- HfZrNbTe<sub>6</sub>, Br atom occupying a Te lattice site (next to 1 Hf and 2 Zr) in a sheet, on 1 of 18 sublattice sites: GGA-PBEsol N(E) within ~0.4 eV of E<sub>F</sub> 0.509 states/eV per atom
- trigonal GeSiCSn in No. 156, neutral interstitial Si, 36 atoms/cell: AM05 N(E) within ~0.4 eV of E<sub>F</sub> 0.158 states/eV per atom
- cubic Ag<sub>3</sub>Ga in No. 221, Si atom occupying a Ga lattice site, on 1 of 8 sublattice sites: GGA-PBEsol (remark: doubtful) N(E) within ~0.4 eV of E<sub>F</sub> 0.340 states/eV per atom
- orthorhombic MoSi<sub>2</sub> in No. 69, +0.75% biaxial strain in the (110) plane: GGA-PBE N(E) within ~0.4 eV of E<sub>F</sub> 0.134 states/eV per atom
- trigonal Si<sub>3</sub>C in No. 156: GGA-PBEsol N(E) within ~0.4 eV of E<sub>F</sub> 0.189 states/eV per atom
- CuBr2 in C2/m, under -0.8% of biaxial strain in the (001) plane: LDA N(E) within ~0.4 eV of E<sub>F</sub> 0.617 states/eV per atom
- cubic Laves phase HfNi<sub>2</sub>: rSCAN N(E) within ~0.4 eV of E<sub>F</sub> 0.669 states/eV per atom
- monoclinic Sn<sub>4</sub>S<sub>3</sub>Se<sub>2</sub>Te<sub>3</sub> in No. 6, Cl atom occupying a Se lattice site (site 1 of 2), on 1 of 4 sublattice sites: PBE+D3(BJ) N(E) within ~0.4 eV of E<sub>F</sub> 0.282 states/eV per atom
- trigonal In<sub>2</sub>GaSb<sub>3</sub> in No. 156, Hf atom occupying an In lattice site (site 2 of 2), on 1 of 8 sublattice sites: r²SCAN N(E) within ~0.4 eV of E<sub>F</sub> 0.265 states/eV per atom
- rock-salt TaC, N atom occupying a C lattice site, on 1 of 16 sublattice sites: GGA-PBE N(E) within ~0.4 eV of E<sub>F</sub> 0.303 states/eV per atom
- tetragonal Ag<sub>2</sub>InSn in No. 123, Al atom occupying a Sn lattice site, x_Al = 25%: WC N(E) within ~0.4 eV of E<sub>F</sub> 0.349 states/eV per atom
- hexagonal Si<sub>2</sub>CGe in No. 186, neutral Si monovacancy (3-fold site), 32 atoms/cell: GFN1-xTB (tight binding) N(E) within ~0.4 eV of E<sub>F</sub> 0.183 states/eV per atom